Relaxed structures from a DFT study of S substituting for Ni at the coincidence interface of Si-terminated NiSi2(111) with O-terminated α-quartz SiO2(0001)

They can include metastable forms and reference structures, such as a clean host or a free molecule. Learned potentials proposed many of the starting structures, and made any amorphous part.

A periodic cell (Ni36O48SSi94), relaxed in r2SCAN with the first 33 atoms held:
179
Lattice="9.52 3.2978 0 -7.616 6.5957 0 -0.1953 -0.3357 27.5296" pbc="T T T"
Si -4.753 6.442 22.61
Si -0.022 7.899 22.603
Si -1.244 3.285 22.786
Si 3.394 4.51 22.949
O 3.27 1.289 23.214
O 0.032 6.485 23.381
O -1.68 4.636 23.582
O -0.311 2.35 23.738
O 7.643 2.522 23.679
O -5.038 5.407 23.823
O 2.839 5.8 23.769
O 3.867 3.497 24.172
Si -0.934 5.776 24.534
Si 3.783 1.877 24.675
Si 0.15 2.378 25.323
Si 2.154 5.787 25.291
Si 0.15 8.963 25.319
Si -5.512 5.615 25.396
Si 5.957 5.669 25.535
Ni -1.815 7.686 25.906
Ni 2.075 1.288 26.141
Ni 4.016 4.518 26.146
Ni 0.282 4.607 26.116
Ni 2.062 7.893 26.2
Ni -1.741 1.216 26.251
Ni -3.65 4.499 26.314
Si 5.871 3.309 26.742
Si 0.188 0.184 26.756
Si 2.116 3.443 26.841
Si -1.652 3.479 26.819
Si -3.659 6.703 26.821
Si 3.953 6.721 26.774
Si 0.157 6.785 26.802
Si -1.519 8.129 0.722
Si 4.229 4.814 0.842
Si 0.455 4.883 0.847
Si -1.472 1.579 0.925
Si 2.332 1.594 0.859
Si 2.326 8.174 0.896
Si -3.336 4.898 0.96
Ni 6.144 3.726 1.632
Ni 4.257 7.027 1.635
Ni 0.438 0.485 1.689
Ni -1.433 3.773 1.712
Ni 2.342 3.779 1.734
Ni -3.382 7.087 1.704
Ni 0.41 7.083 1.675
Si 0.452 2.668 2.443
Si 4.247 2.668 2.426
Si 6.168 5.943 2.4
Si -5.281 5.951 2.399
Si -1.463 5.983 2.426
Si 2.329 5.985 2.409
Si 0.437 9.27 2.407
Si 0.458 0.471 3.997
Si -1.428 3.776 4.006
Si 2.37 3.777 4.02
Si 6.165 3.76 3.952
Si 4.276 7.045 3.965
Si -3.35 7.062 3.992
Si 0.459 7.08 3.977
Ni -5.248 5.928 4.737
Ni 6.19 5.954 4.747
Ni 0.457 9.278 4.738
Ni 0.468 2.666 4.774
Ni 4.277 2.658 4.762
Ni -1.436 5.977 4.76
Ni 2.364 6.002 4.763
Si 2.371 1.521 5.503
Si -3.334 4.852 5.527
Si 0.49 4.883 5.522
Si 4.272 4.875 5.479
Si -1.423 8.168 5.53
Si -1.445 1.574 5.557
Si 2.365 8.185 5.555
Si 4.303 2.612 7.074
Si 0.492 2.656 7.089
Si -1.365 5.983 7.086
Si 0.469 9.285 7.074
Si -5.202 5.82 7.154
Si 6.131 5.995 7.169
Si 2.503 6.056 7.182
Ni 4.3 4.758 7.725
Ni 2.384 1.495 7.767
Ni -3.198 4.888 7.805
Ni 0.546 4.891 7.799
Ni -1.394 8.162 7.847
Ni -1.407 1.567 7.863
Ni 2.318 8.254 7.851
Si 2.418 3.726 8.521
Si -3.289 7.049 8.55
Si -1.362 3.759 8.567
Si 6.186 3.77 8.593
Si 0.506 7.073 8.628
Si 0.512 0.469 8.746
Ni 4.302 7.025 8.832
Si 2.448 1.535 10.048
Si 4.252 5.047 10.044
Si 0.5 4.904 10.142
Si -1.314 1.358 10.224
Si -3.361 4.673 10.176
Si 2.59 8.084 10.178
Si -1.415 8.187 10.25
Ni -1.303 3.595 10.802
Ni 2.372 3.734 10.771
Ni 6.051 3.823 10.842
Ni -3.286 6.944 10.801
Ni 0.569 7.155 10.906
Ni 4.364 7.112 11.443
Si -5.335 6.072 11.511
Si 4.228 2.53 11.62
Si -1.327 5.89 11.591
Si 0.629 2.507 11.663
Si 7.968 2.746 11.739
Si 2.279 5.88 11.694
Si -3.226 2.629 11.75
Ni 4.113 4.77 12.449
S 1.334 0.786 12.918
Si -1.287 2.938 13.147
Si 4.091 6.7 13.651
Si -0.991 5.173 13.842
Si 3.748 3.076 13.915
Si 8.016 3.94 13.879
O 2.888 7.549 14.396
O 2.282 3.154 14.634
O 0.453 5.137 14.645
O -2.01 6.113 14.678
O 4.591 2 14.808
O 6.666 4.231 14.791
O 5.276 6.606 14.784
O 8.99 3.16 14.928
Si 1.287 4.051 15.542
Si 2.443 8.677 15.488
Si -2.334 7.383 15.63
Si 5.991 5.43 15.657
O -5.738 6.094 16.045
O 0.242 3.04 16.278
O -0.964 7.94 16.258
O -2.397 2.923 16.496
O 4.867 4.703 16.556
O 2.199 4.849 16.616
O 1.652 8.014 16.731
O -3.295 6.799 16.78
Si -1.021 3.18 17.3
Si -4.72 6.244 17.291
Si 0.175 8.178 17.374
Si 3.55 4.65 17.498
O -0.924 4.681 17.889
O 7.534 3.037 18.042
O -4.543 4.821 18.057
O 3.51 3.201 18.204
O 2.347 0.773 18.314
O -0.98 2.125 18.512
O 0.114 7.056 18.512
O 3.651 5.846 18.559
Si -0.373 5.64 19.075
Si 2.995 1.995 19.155
Si 7.893 4.108 19.203
Si 4.26 7.2 19.19
O 0.892 4.978 19.847
O 3.049 8.051 19.807
O 4.28 1.465 19.988
O -1.624 5.944 20.034
O 1.78 2.513 20.073
O 6.563 4.476 20.066
O -0.502 0.221 20.174
O -4.201 3.466 20.336
Si 1.123 3.742 20.877
Si -2.455 7.029 20.878
Si 2.298 8.987 20.875
Si 5.861 5.468 21.151
O -0.358 3.463 21.447
O -3.476 6.072 21.703
O -1.41 7.932 21.747
O 1.301 8.018 21.698
O -6.117 6.474 21.751
O 4.613 4.773 21.926
O 2.127 4.015 22.101
O -2.609 2.578 22.303

A periodic cell (Ni37O48Si94), relaxed in r2SCAN with the first 33 atoms held:
179
Lattice="9.52 3.2978 0 -7.616 6.5957 0 -0.1953 -0.3357 27.5296" pbc="T T T"
Si -4.753 6.442 22.61
Si -0.022 7.899 22.603
Si -1.244 3.285 22.786
Si 3.394 4.51 22.949
O 3.27 1.289 23.214
O 0.032 6.485 23.381
O -1.68 4.636 23.582
O -0.311 2.35 23.738
O 7.643 2.522 23.679
O -5.038 5.407 23.823
O 2.839 5.8 23.769
O 3.867 3.497 24.172
Si -0.934 5.776 24.534
Si 3.783 1.877 24.675
Si 0.15 2.378 25.323
Si 2.154 5.787 25.291
Si 0.15 8.963 25.319
Si -5.512 5.615 25.396
Si 5.957 5.669 25.535
Ni -1.815 7.686 25.906
Ni 2.075 1.288 26.141
Ni 4.016 4.518 26.146
Ni 0.282 4.607 26.116
Ni 2.062 7.893 26.2
Ni -1.741 1.216 26.251
Ni -3.65 4.499 26.314
Si 5.871 3.309 26.742
Si 0.188 0.184 26.756
Si 2.116 3.443 26.841
Si -1.652 3.479 26.819
Si -3.659 6.703 26.821
Si 3.953 6.721 26.774
Si 0.157 6.785 26.802
Si -1.533 8.127 0.722
Si 4.212 4.813 0.843
Si 0.439 4.879 0.847
Si -1.497 1.576 0.925
Si 2.313 1.591 0.86
Si 2.304 8.175 0.894
Si -3.355 4.898 0.962
Ni 6.12 3.721 1.64
Ni 4.232 7.031 1.629
Ni 0.412 0.485 1.692
Ni -1.451 3.772 1.714
Ni 2.325 3.775 1.734
Ni -3.401 7.088 1.707
Ni 0.391 7.079 1.674
Si 0.433 2.667 2.446
Si 4.221 2.665 2.44
Si 6.141 5.944 2.39
Si -5.306 5.954 2.396
Si -1.485 5.983 2.429
Si 2.307 5.982 2.408
Si 0.412 9.264 2.409
Si 0.416 0.469 3.999
Si -1.463 3.772 4.008
Si 2.338 3.769 4.022
Si 6.122 3.756 3.959
Si -3.385 7.06 3.996
Si 0.423 7.073 3.978
Si 4.231 7.051 3.957
Ni -5.292 5.935 4.728
Ni 6.137 5.963 4.725
Ni 0.412 9.267 4.742
Ni 4.235 2.649 4.785
Ni 0.437 2.661 4.779
Ni -1.471 5.972 4.764
Ni 2.329 5.992 4.761
Si 2.329 1.513 5.536
Si -1.498 1.576 5.52
Si -3.381 4.858 5.517
Si 0.453 4.878 5.528
Si 4.237 4.871 5.484
Si 2.326 8.178 5.544
Si -1.467 8.158 5.551
Si 0.437 2.648 7.096
Si 4.245 2.596 7.103
Si -5.258 5.837 7.146
Si -1.416 5.976 7.091
Si 6.062 6.011 7.147
Si 0.41 9.278 7.08
Si 2.454 6.041 7.176
Ni 4.258 4.75 7.733
Ni 2.321 1.491 7.821
Ni -1.501 1.583 7.797
Ni -3.267 4.906 7.789
Ni 0.493 4.881 7.807
Ni 2.273 8.242 7.83
Ni -1.459 8.141 7.878
Si 2.374 3.729 8.518
Si -1.443 3.765 8.533
Si 6.148 3.76 8.599
Si -3.355 7.033 8.617
Si 0.465 7.069 8.623
Si 0.42 0.466 8.723
Ni 4.27 7.014 8.834
Si 2.402 1.493 10.133
Si 0.488 4.902 10.144
Si 4.279 5.055 10.054
Si -1.345 1.391 10.164
Si -3.416 4.699 10.172
Si 2.585 8.066 10.158
Si -1.451 8.155 10.279
Ni -1.36 3.632 10.76
Ni 2.407 3.763 10.753
Ni 6.105 3.802 10.862
Ni -3.353 6.922 10.885
Ni 0.55 7.139 10.9
Si 0.568 2.636 11.477
Ni 4.355 7.164 11.459
Si 4.221 2.528 11.602
Si -1.359 5.894 11.603
Si 8.102 2.733 11.733
Si 2.302 5.905 11.674
Si -5.642 6.195 11.693
Si -3.243 2.619 11.756
Ni 4.129 4.761 12.454
Ni 0.323 0.869 12.719
Si -1.231 2.886 13.07
Si 4.15 6.652 13.661
Si -0.933 5.129 13.822
Si 3.788 3.027 13.887
Si 7.943 3.819 13.856
O 2.957 7.476 14.453
O 2.302 3.013 14.593
O 0.53 5.064 14.587
O 9.234 3.204 14.709
O -1.914 6.057 14.723
O 4.663 1.962 14.775
O 5.356 6.571 14.778
O 6.778 4.202 14.921
Si 1.355 3.981 15.492
Si 2.551 8.685 15.454
Si -2.263 7.36 15.621
Si 6.067 5.449 15.706
O -5.63 6.101 16.002
O -0.902 7.958 16.237
O 0.308 3.023 16.294
O -2.333 2.982 16.51
O 2.3 4.81 16.516
O 4.963 4.725 16.624
O 1.68 8.157 16.7
O -3.217 6.809 16.796
Si -0.951 3.201 17.314
Si -4.656 6.27 17.284
Si 0.21 8.223 17.37
Si 3.595 4.67 17.486
O -0.838 4.701 17.894
O 7.532 3.065 18.055
O -4.518 4.855 18.071
O 3.54 3.244 18.231
O 2.381 0.815 18.271
O -0.947 2.14 18.523
O 3.617 5.905 18.509
O 0.195 7.077 18.487
Si -0.331 5.683 19.078
Si 3 2.027 19.151
Si 7.895 4.139 19.214
Si 4.245 7.233 19.179
O 3.033 8.096 19.778
O 0.909 5.028 19.893
O 4.265 1.49 20.007
O 1.762 2.539 20.043
O 6.552 4.518 20.047
O -1.614 6.003 19.989
O -0.525 0.243 20.207
O -4.244 3.479 20.342
Si 1.122 3.756 20.883
Si -2.458 7.048 20.875
Si 2.288 9.001 20.878
Si 5.846 5.489 21.149
O -0.36 3.469 21.444
O -3.473 6.077 21.694
O -1.41 7.94 21.749
O 1.302 8.016 21.694
O -6.117 6.477 21.75
O 4.61 4.775 21.923
O 2.132 3.995 22.107
O -2.615 2.592 22.294

A periodic cell (Ni36O48SSi94), relaxed in r2SCAN with the first 33 atoms held:
179
Lattice="9.52 3.2978 0 -7.616 6.5957 0 -0.1953 -0.3357 27.5296" pbc="T T T"
Si -4.753 6.442 22.61
Si -0.022 7.899 22.603
Si -1.244 3.285 22.786
Si 3.394 4.51 22.949
O 3.27 1.289 23.214
O 0.032 6.485 23.381
O -1.68 4.636 23.582
O -0.311 2.35 23.738
O 7.643 2.522 23.679
O -5.038 5.407 23.823
O 2.839 5.8 23.769
O 3.867 3.497 24.172
Si -0.934 5.776 24.534
Si 3.783 1.877 24.675
Si 0.15 2.378 25.323
Si 2.154 5.787 25.291
Si 0.15 8.963 25.319
Si -5.512 5.615 25.396
Si 5.957 5.669 25.535
Ni -1.815 7.686 25.906
Ni 2.075 1.288 26.141
Ni 4.016 4.518 26.146
Ni 0.282 4.607 26.116
Ni 2.062 7.893 26.2
Ni -1.741 1.216 26.251
Ni -3.65 4.499 26.314
Si 5.871 3.309 26.742
Si 0.188 0.184 26.756
Si 2.116 3.443 26.841
Si -1.652 3.479 26.819
Si -3.659 6.703 26.821
Si 3.953 6.721 26.774
Si 0.157 6.785 26.802
Si -1.555 8.149 0.718
Si 4.183 4.837 0.842
Si 0.41 4.911 0.847
Si -1.535 1.611 0.921
Si 2.285 1.615 0.857
Si 2.277 8.205 0.893
Si -3.385 4.923 0.963
Ni 6.087 3.749 1.636
Ni 4.2 7.056 1.636
Ni 0.368 0.524 1.673
Ni -1.482 3.806 1.719
Ni 2.288 3.8 1.725
Ni -3.432 7.117 1.701
Ni 0.361 7.119 1.676
Si 0.396 2.701 2.45
Si 4.187 2.699 2.43
Si -5.349 5.994 2.369
Si -1.516 6.018 2.425
Si 2.268 6.008 2.404
Si 6.11 5.973 2.392
Si 0.377 9.306 2.414
Si 0.349 0.538 3.982
Si -1.511 3.826 4.013
Si 2.286 3.813 4.011
Si 6.071 3.811 3.954
Si -3.435 7.112 3.986
Si 0.376 7.138 3.978
Si 4.172 7.101 3.959
Ni -5.373 6.012 4.682
Ni 6.087 6.012 4.731
Ni 0.383 2.72 4.795
Ni 4.184 2.703 4.772
Ni 7.974 2.752 4.761
Ni -1.513 6.034 4.761
Ni 2.266 6.027 4.751
Si -3.46 4.93 5.448
Si 2.279 1.58 5.525
Si 4.177 4.923 5.478
Si -1.522 8.225 5.536
Si 2.264 8.221 5.504
Si -1.551 1.653 5.558
Si 0.393 4.935 5.552
Si 0.402 2.714 7.108
Si 4.184 2.676 7.085
Si 7.965 2.779 7.093
Si -5.387 5.951 7.071
Si -1.502 6.072 7.082
Si 5.97 6.091 7.144
Si 2.358 6.079 7.154
Ni 4.172 4.816 7.736
Ni -3.418 5.024 7.683
Ni 2.274 1.579 7.828
Ni 2.184 8.272 7.776
Ni -1.545 1.704 7.879
Ni 0.395 4.935 7.865
Ni -1.511 8.237 7.864
Si -1.541 3.895 8.442
Si 0.375 0.492 8.596
Si 2.311 3.797 8.556
Si 6.078 3.849 8.578
Si -3.412 7.156 8.607
Si 0.397 7.15 8.636
Ni 4.119 7.071 8.791
Si -4.052 5.099 9.953
Si 4.241 5.099 10.065
Si -1.38 1.457 10.188
Si 2.335 1.61 10.203
Si 0.529 4.945 10.177
Si 2.505 8.1 10.192
Si -1.455 8.275 10.238
S -2.158 4.28 10.568
Ni 2.378 3.847 10.797
Ni 6.108 3.913 10.839
Ni 0.514 0.395 10.861
Ni -3.366 7.139 10.918
Ni 0.453 7.131 10.926
Si 0.308 2.749 11.404
Ni 4.293 7.077 11.501
Si 4.2 2.674 11.563
Si 2.266 5.978 11.702
Si 8.032 2.758 11.764
Si -1.399 6.134 11.762
Si 6.254 5.882 11.949
Si -5.268 6.068 11.863
Ni 4.095 4.779 12.511
Si -1.233 2.874 13.168
Si 4.102 6.649 13.732
Si 3.797 3.042 13.9
Si 8.136 3.968 13.883
Si -0.932 5.096 13.88
O 2.92 7.451 14.541
O 2.33 2.963 14.631
O 0.571 5 14.552
O -0.111 0.005 14.652
O 4.706 1.91 14.651
O 5.349 6.534 14.802
O 6.838 4.151 14.903
O -1.79 6.058 14.861
Si 1.379 3.952 15.508
Si 2.196 8.564 15.475
Si -2.58 7.246 15.621
Si 6.101 5.385 15.687
O 0.814 7.989 16.079
O -3.928 6.562 16.164
O 0.332 3.02 16.335
O -2.318 2.949 16.492
O 2.331 4.807 16.506
O 4.992 4.646 16.594
O -6.361 5.71 16.679
O -1.691 7.807 16.846
Si -0.955 3.166 17.328
Si -4.949 6.129 17.326
Si -0.187 8.134 17.34
Si 3.631 4.641 17.468
O -0.863 4.654 17.941
O 7.465 3.009 18.014
O 3.537 3.227 18.224
O -4.414 4.843 18.162
O 2.441 0.792 18.298
O 0.263 7.031 18.426
O -0.977 2.073 18.505
O 3.694 5.879 18.485
Si -0.314 5.674 19.075
Si 3.013 2.022 19.165
Si 7.896 4.05 19.182
Si 4.331 7.171 19.212
O 0.922 5.027 19.9
O 3.113 7.992 19.851
O 4.274 1.522 20.041
O 1.76 2.535 20.039
O -1.589 6.051 19.979
O -0.462 0.139 20.088
O 6.603 4.401 20.105
O -4.143 3.394 20.34
Si 1.123 3.751 20.884
Si -2.455 7.059 20.884
Si 2.321 8.948 20.868
Si 5.893 5.405 21.172
O -0.365 3.471 21.44
O -3.473 6.076 21.687
O -6.119 6.471 21.748
O 1.3 8.009 21.693
O -1.417 7.947 21.768
O 4.62 4.743 21.928
O 2.131 3.992 22.109
O -2.596 2.541 22.326

A periodic cell (Ni36O48SSi94), relaxed in r2SCAN with the first 33 atoms held:
179
Lattice="9.52 3.2978 0 -7.616 6.5957 0 -0.1953 -0.3357 27.5296" pbc="T T T"
Si -4.753 6.442 22.61
Si -0.022 7.899 22.603
Si -1.244 3.285 22.786
Si 3.394 4.51 22.949
O 3.27 1.289 23.214
O 0.032 6.485 23.381
O -1.68 4.636 23.582
O -0.311 2.35 23.738
O 7.643 2.522 23.679
O -5.038 5.407 23.823
O 2.839 5.8 23.769
O 3.867 3.497 24.172
Si -0.934 5.776 24.534
Si 3.783 1.877 24.675
Si 0.15 2.378 25.323
Si 2.154 5.787 25.291
Si 0.15 8.963 25.319
Si -5.512 5.615 25.396
Si 5.957 5.669 25.535
Ni -1.815 7.686 25.906
Ni 2.075 1.288 26.141
Ni 4.016 4.518 26.146
Ni 0.282 4.607 26.116
Ni 2.062 7.893 26.2
Ni -1.741 1.216 26.251
Ni -3.65 4.499 26.314
Si 5.871 3.309 26.742
Si 0.188 0.184 26.756
Si 2.116 3.443 26.841
Si -1.652 3.479 26.819
Si -3.659 6.703 26.821
Si 3.953 6.721 26.774
Si 0.157 6.785 26.802
Si -1.54 8.137 0.721
Si 4.202 4.822 0.842
Si 0.429 4.89 0.847
Si -1.507 1.589 0.925
Si 2.304 1.599 0.858
Si 2.296 8.188 0.894
Si -3.366 4.912 0.962
Ni 6.11 3.734 1.633
Ni 4.222 7.042 1.629
Ni 0.401 0.499 1.691
Ni -1.464 3.784 1.717
Ni 2.313 3.783 1.726
Ni -3.413 7.105 1.707
Ni 0.382 7.092 1.673
Si 0.422 2.681 2.442
Si 4.213 2.683 2.437
Si -5.316 5.967 2.387
Si -1.498 5.996 2.421
Si 2.297 5.989 2.401
Si 6.128 5.954 2.394
Si 0.399 9.278 2.401
Si 0.402 0.492 3.999
Si -1.483 3.793 4.011
Si 2.325 3.782 4.013
Si 6.111 3.78 3.953
Si -3.401 7.086 3.994
Si 0.411 7.091 3.975
Si 4.216 7.068 3.957
Ni -5.309 5.958 4.717
Ni 2.317 5.995 4.746
Ni 6.116 5.979 4.733
Ni 0.397 9.292 4.734
Ni 0.418 2.688 4.777
Ni 4.231 2.684 4.779
Ni -1.49 5.996 4.75
Si 2.323 1.542 5.509
Si -1.516 1.6 5.518
Si -3.401 4.882 5.507
Si 0.432 4.908 5.519
Si 4.217 4.893 5.515
Si -1.481 8.182 5.54
Si 2.308 8.186 5.508
Si 4.234 2.644 7.1
Si 0.426 2.69 7.091
Si 8 2.712 7.072
Si -5.295 5.865 7.149
Si -1.443 6.016 7.082
Si 6.029 6.044 7.156
Si 2.421 6.057 7.163
Ni 2.322 1.526 7.78
Ni -1.513 1.611 7.797
Ni 4.222 4.794 7.784
Ni -3.302 4.945 7.773
Ni 0.456 4.921 7.801
Ni 2.233 8.246 7.769
Ni -1.464 8.177 7.866
Si -1.464 3.811 8.52
Si 2.322 3.753 8.512
Si 0.4 0.49 8.576
Si 6.118 3.787 8.591
Si -3.371 7.08 8.614
Si 0.452 7.109 8.652
Ni 4.215 7.1 8.824
Si -1.487 1.546 10.13
Si 2.379 1.598 10.126
Si -3.505 4.834 10.131
Si 2.491 8.162 10.141
Si 0.4 4.947 10.169
Si 4.175 5.074 10.157
Si -1.428 8.221 10.291
Ni -1.497 3.785 10.741
Ni 2.272 3.807 10.729
Ni 0.467 0.505 10.828
Ni 6.048 3.846 10.841
Ni -3.337 7.071 10.877
Ni 0.539 7.158 10.923
Ni 4.262 7.175 11.408
Si -3.336 2.698 11.628
Si 0.439 2.708 11.553
Si 4.138 2.72 11.598
Si -1.377 6.011 11.65
Si 8.019 2.821 11.742
Si 2.34 5.902 11.697
Si -5.263 6.123 11.655
Si -1.421 3.079 13.009
Si 4.122 7.056 13.652
Si 3.383 2.893 13.823
Si 7.988 4.134 13.77
S 2.944 5.235 13.769
Si -1.104 5.217 13.89
O 3.131 8.083 14.464
O 1.925 2.806 14.581
O -0.255 0.369 14.675
O -4.154 3.399 14.663
O -2.093 6.188 14.718
O 4.394 2.041 14.761
O 6.687 4.302 14.783
O 0.219 4.981 14.834
Si 2.175 8.945 15.447
Si 1.102 3.827 15.583
Si 5.953 5.504 15.609
Si -2.739 7.346 15.627
O 0.853 8.15 15.952
O -4.003 6.644 16.313
O 0.095 2.864 16.407
O 4.749 4.767 16.392
O -2.529 2.961 16.585
O 2.11 4.57 16.612
O -1.673 7.874 16.7
O -6.515 6.065 16.761
Si -0.171 8.157 17.21
Si -1.151 3.129 17.413
Si 3.516 4.548 17.415
Si -5.052 6.169 17.426
O 7.422 2.976 17.997
O -0.971 4.617 18.003
O -4.632 4.728 18.045
O 3.638 3.098 18.118
O 0.271 6.969 18.206
O 3.567 5.74 18.495
O 2.502 0.692 18.573
O -1.171 2.071 18.614
Si -0.395 5.742 19.017
Si 3.014 2.076 19.214
Si 7.881 3.948 19.211
Si 4.288 7.021 19.173
O -1.687 6.283 19.814
O -0.357 0.03 19.94
O 1.715 2.738 19.897
O 0.791 5.188 19.972
O 3.181 7.826 19.999
O -4.048 3.208 20.147
O 4.199 1.719 20.244
O 6.659 4.177 20.261
Si 1.086 3.864 20.865
Si -2.501 7.151 20.896
Si 2.361 8.898 20.862
Si 5.926 5.321 21.159
O -0.368 3.487 21.444
O -3.478 6.089 21.662
O -6.121 6.476 21.743
O 1.283 8.032 21.687
O -1.426 7.946 21.807
O 4.621 4.762 21.939
O 2.133 4.025 22.076
O -2.6 2.561 22.305

A slab (Ni36O48SSi94), relaxed in r2SCAN with the first 33 atoms held:
179
Lattice="9.52 3.2978 0 -7.616 6.5957 0 0 0 39.83" pbc="T T F"
Si -4.753 6.442 14.971
Si -0.022 7.899 14.964
Si -1.244 3.285 15.147
Si 3.394 4.51 15.31
O 3.27 1.289 15.575
O 0.032 6.485 15.743
O -1.68 4.636 15.944
O 0.027 9.118 16.041
O -0.311 2.35 16.1
O 2.839 5.8 16.13
O -5.038 5.407 16.185
O 3.867 3.497 16.533
Si -0.934 5.776 16.896
Si 3.783 1.877 17.036
Si 0.15 2.378 17.685
Si 2.154 5.787 17.652
Si 0.15 8.963 17.681
Si -5.512 5.615 17.757
Si 5.957 5.669 17.897
Ni -1.815 7.686 18.267
Ni 2.075 1.288 18.502
Ni 4.016 4.518 18.508
Ni 0.282 4.607 18.478
Ni 7.779 4.514 18.612
Ni 2.062 7.893 18.561
Ni -3.65 4.499 18.675
Si 0.188 0.184 19.118
Si 5.871 3.309 19.104
Si 3.953 6.721 19.136
Si 2.116 3.443 19.202
Si -1.652 3.479 19.181
Si -3.659 6.703 19.183
Si 0.157 6.785 19.164
O 6.503 5.007 6.495
O -1.655 6.47 6.517
O 2.999 8.058 6.518
O 1.88 3.206 6.59
O 7.27 3.972 7.47
O 2.554 2.159 7.619
O 3.388 6.953 7.627
O -1.048 5.502 7.655
Si 6.283 5.103 8.093
Si -2.12 6.66 8.055
Si 2.556 8.285 8.057
Si 1.561 3.323 8.172
O -3.592 6.281 8.529
O 1.031 8.223 8.508
O 0.141 2.894 8.768
O 4.914 4.626 8.764
O -2.545 2.992 8.948
O -6.207 6.036 9.007
O -1.568 7.866 8.972
O 2.234 4.484 9.073
Si -4.748 6.306 9.649
Si -0.122 8.195 9.629
Si -1.129 3.176 9.724
Si 3.676 4.712 9.79
O -0.965 4.665 10.326
O 2.782 1.158 10.357
O 7.367 3.019 10.396
O 3.72 6.163 10.494
O -4.415 5.136 10.726
O 0.252 7.02 10.679
O -1.153 2.114 10.944
O 3.824 3.551 10.911
Si -0.329 5.698 11.399
Si 3.158 2.209 11.521
Si 4.385 7.221 11.52
Si 7.9 4.003 11.57
O 0.897 5.052 12.243
O 1.784 2.583 12.303
O 9.196 3.357 12.267
O -1.568 6.122 12.335
O 3.177 7.827 12.381
O 4.256 1.544 12.486
O 5.457 6.505 12.494
O 6.71 4.221 12.656
Si 1.13 3.761 13.206
Si 2.357 8.918 13.214
Si -2.459 7.065 13.274
Si 5.922 5.346 13.522
O -0.339 3.455 13.808
O 1.262 8.059 14.028
O -3.474 6.053 14.055
O -6.124 6.484 14.111
O -1.445 7.94 14.192
O 4.628 4.77 14.311
O 2.152 3.994 14.432
O -2.619 2.599 14.68
Si -1.743 7.787 20.621
Si 0.225 4.542 20.741
Si 3.999 4.476 20.737
Si 2.104 1.25 20.752
Si 7.814 4.536 20.819
Si 2.093 7.836 20.787
Si -3.573 4.552 20.858
Ni 5.906 3.389 21.523
Ni 4.011 6.692 21.531
Ni 0.202 0.147 21.584
Ni -1.672 3.433 21.608
Ni 2.104 3.438 21.617
Ni -3.619 6.743 21.6
Ni 0.177 6.744 21.568
Si 0.213 2.331 22.331
Si 4.003 2.33 22.306
Si -5.521 5.613 22.292
Si -1.7 5.644 22.313
Si 2.086 5.638 22.302
Si 5.921 5.608 22.285
Si 0.196 8.932 22.29
Si 5.895 3.426 23.845
Si 0.197 0.138 23.896
Si -1.696 3.439 23.905
Si 2.106 3.426 23.908
Si -3.612 6.712 23.89
Si 0.203 6.742 23.874
Si 3.997 6.708 23.863
Ni 4.011 2.311 24.636
Ni -5.517 5.591 24.636
Ni -1.69 5.641 24.645
Ni 5.899 5.625 24.623
Ni 0.185 8.951 24.619
Ni 0.197 2.335 24.671
Ni 2.095 5.637 24.659
Si 2.1 1.191 25.388
Si -3.598 4.523 25.409
Si 0.216 4.54 25.445
Si 4 4.521 25.393
Si 7.784 4.552 25.426
Si -1.696 7.832 25.413
Si 2.082 7.832 25.408
Si 0.185 2.327 26.995
Si 3.991 2.255 26.959
Si -1.642 5.649 26.977
Si 0.163 8.969 26.957
Si -5.517 5.461 27.067
Si 2.198 5.673 27.084
Si 5.795 5.683 27.054
Ni 2.075 1.155 27.656
Ni 4.005 4.378 27.655
Ni -3.475 4.579 27.679
Ni 7.774 4.569 27.714
Ni -1.684 7.84 27.72
Ni 1.972 7.878 27.676
Ni 0.223 4.529 27.752
Si 2.097 3.371 28.441
Si 0.16 0.125 28.473
Si 5.9 3.435 28.52
Si -3.602 6.731 28.451
Si 0.2 6.719 28.549
Si -1.691 3.432 28.566
Ni 3.989 6.719 28.559
Si 2.106 1.185 30
Si -3.76 4.448 29.998
Si 3.93 4.597 29.984
Si 2.238 7.718 30.025
Si 7.813 4.447 30.058
Si 0.126 4.523 30.146
Si -1.677 7.839 30.09
Ni 2.017 3.402 30.67
Ni -7.373 6.644 30.73
Ni -3.607 6.723 30.688
Ni 5.817 3.444 30.799
Ni 0.218 6.735 30.82
Ni -1.77 3.341 30.883
Ni 3.973 6.606 31.056
Si 3.938 2.305 31.509
Si -1.725 5.682 31.54
Si -5.455 5.628 31.626
Si 0.218 8.945 31.617
Si 0.272 2.14 31.685
Si 2.028 5.525 31.685
Si 5.85 5.567 31.783
Si 2.165 2.897 32.995
Si -2.619 4.245 33.13
Si -1.57 2.216 33.18
Si 6.453 3.561 33.228
Si 4.496 7.214 33.319
S 1.914 4.903 33.762
